- LaTaSi$_{3}$(11$\bar{2}$0) surface (P6$_{3}$/mmc, no. 194), 12.4 Å thick film: PBEsol specific surface energy 1.82 J/m2
- Zr6RuIn (R-3), neutral In interstitial, 32-atom cell: r2SCAN+D3(BJ) average DOS within approximately ±0.4 eV of the Fermi level 0.929 states/eV per atom
- CaYAuAg (F$\bar{4}$3m, no. 216): HSE06 average DOS within approximately ±0.4 eV of the Fermi level 0.554 states/eV per atom
- Cu$_{8}$In$_{3}$Sn (P3m1, no. 156), neutral In-on-Cu antisite (InCu) (site 1 of 4), supercell of 36 atoms: PBEsol average DOS within approximately ±0.4 eV of the Fermi level 0.268 states/eV per atom
- Sc$_{4}$BBrCl$_{4}$ (C2/m, no. 12): PBEsol average DOS within approximately ±0.4 eV of the Fermi level 0.385 states/eV per atom
- Ga$_{8}$TeSe$_{6}$S (P3m1, no. 156), neutral Ga vacancy (VGa) (site 6 of 8), supercell of 48 atoms: r2SCAN+rVV10 calculated widest DOS gap near the Fermi level E$_{F}$ 0.528 eV, calculated E$_{gap}$ (HOMO-LUMO) 0.000 eV
- Sc2AgCd (Pmma): PET-OMat-S (machine-learned potential) volume 21.3 Å³ per atom
- BaPb2C2O6F2 (R-3m), sheet, 1 layer: BEEF-vdW E$_{vac}$ − E$_{CBM}$ 1.90 eV
- Ca$_{8}$As$_{5}$Se (I$\bar{4}$, no. 82), Si on the As site (SiAs) (site 1 of 2), 1 out of 10: HSE06 substitutional energy 2.65 eV
- RhPoBr, neutral Br vacancy (VBr) in a sheet, supercell of 36 atoms: LDA (remark: doubtful) vacuum work function 4.54 eV
- BaPt$_{2}$As$_{2}$(100) surface (I4/mmm, no. 139), 4.5 Å thick film: PBEsol average DOS within approximately ±0.2 eV of the Fermi level 0.783 states/eV per atom
- MgSbSe$_{2}$I(100) surface (C2/m, no. 12), 19.8 Å thick film: rSCAN valence band maximum below the vacuum level 5.70 eV
- PtCuAl$_{4}$(100) surface (C2/m, no. 12), 20.2 Å thick film: r2SCAN+D3(BJ)-ATM average DOS within approximately ±0.2 eV of the Fermi level 0.358 states/eV per atom
- CaFAt (P4/nmm, no. 129), two-dimensional (2D) nanosheet, 2-layer-thick film: LDA E$_{vac}$ − E$_{CBM}$ 3.12 eV
- Ta2NbRu (Fm-3m): r²SCAN E$_{form}$ -0.29 eV per atom
- Ca$_{6}$O$_{5}$F(010) surface (C2/m, no. 12), 15.2 Å thick film: HSE06 vacuum work function 3.01 eV